Calculated properties

Within DFT (r2SCAN), YPd4Ge12 (space group Im-3) is found to have an absorptive part of the interband relative permittivity at 3 eV of 18 and an absorptive part of the interband relative permittivity at 5 eV of 6.6.
Within DFT (r2SCAN), Ba$_3$In$_2$Ga$_3$ (space group P6$_3$/mmc, No. 194) is found to have an absorptive part of the interband relative permittivity at 3 eV of 15 and an absorptive part of the interband relative permittivity at 5 eV of 3.9.
Within DFT (r2SCAN), Pd$_2$Te (space group Pnma, No. 62) is found to have an absorptive part of the interband relative permittivity at 3 eV of 9.5 and an absorptive part of the interband relative permittivity at 5 eV of 5.4.
Within r²SCAN+rVV10, Ca$_3$LaTe$_4$ (space group I4/mmm, No. 139) is found to have an absorptive part of the interband relative permittivity at 3 eV of 2.6 and an absorptive part of the interband relative permittivity at 5 eV of 8.9.
Within DFT (r2SCAN), PdAuS$_2$ (space group R$\bar{3}$m, No. 166) is found to have an absorptive part of the interband relative permittivity at 0.5 eV of 35, an absorptive part of the interband relative permittivity at 0.75 eV of 10, an absorptive part of the interband relative permittivity at 1 eV of 2.8, an absorptive part of the interband relative permittivity at 1.25 eV of 2.5, an absorptive part of the interband relative permittivity at 1.5 eV of 8.3 and an absorptive part of the interband relative permittivity at 2 eV of 14.
ScNi$_2$Cu$_4$ (space group I4/mmm, No. 139) was studied in DFT (r2SCAN), where its absorptive part of the interband relative permittivity at 0.5 eV equals 108, its absorptive part of the interband relative permittivity at 0.75 eV equals 84, its absorptive part of the interband relative permittivity at 1 eV equals 49, its absorptive part of the interband relative permittivity at 1.25 eV equals 28, its absorptive part of the interband relative permittivity at 1.5 eV equals 19 and its absorptive part of the interband relative permittivity at 2 eV equals 18.
Within DFT (r2SCAN), Mg$_8$In$_2$Ga$_3$ (space group Cmmm, No. 65) is found to have an absorptive part of the interband relative permittivity at 3 eV of 13 and an absorptive part of the interband relative permittivity at 5 eV of 2.2.
Within DFT (r2SCAN), LaMg2Pd4Zn (space group R-3m) is found to have an absorptive part of the interband relative permittivity at 3 eV of 9.0 and an absorptive part of the interband relative permittivity at 5 eV of 4.7.
Within DFT (r2SCAN), TaW (space group Cmmm, No. 65) is found to have an absorptive part of the interband relative permittivity at 3 eV of 18 and an absorptive part of the interband relative permittivity at 5 eV of 16.
Within DFT (r2SCAN), Nb$_3$Ru$_4$Cu (space group I4/mmm, No. 139) is found to have an absorptive part of the interband relative permittivity at 0.5 eV of 40, an absorptive part of the interband relative permittivity at 0.75 eV of 40, an absorptive part of the interband relative permittivity at 1 eV of 37, an absorptive part of the interband relative permittivity at 1.25 eV of 37, an absorptive part of the interband relative permittivity at 1.5 eV of 41 and an absorptive part of the interband relative permittivity at 2 eV of 41.
Within DFT (r2SCAN), Mg$_3$MoPd$_{12}$ (space group P4/mmm, No. 123) is found to have an absorptive part of the interband relative permittivity at 3 eV of 15 and an absorptive part of the interband relative permittivity at 5 eV of 5.3.
Within DFT (r2SCAN), Au2GaBi (space group C2/m) is found to have an absorptive part of the interband relative permittivity at 0.5 eV of 64, an absorptive part of the interband relative permittivity at 0.75 eV of 63, an absorptive part of the interband relative permittivity at 1 eV of 55, an absorptive part of the interband relative permittivity at 1.25 eV of 42, an absorptive part of the interband relative permittivity at 1.5 eV of 29 and an absorptive part of the interband relative permittivity at 2 eV of 19.